CO2-III [Cmce, No. 64] (at a pressure of 6 GPa) was studied in PBEsol+D3, where its hole eff. mass (directional harmonic avg.) equals 1.984 m_e.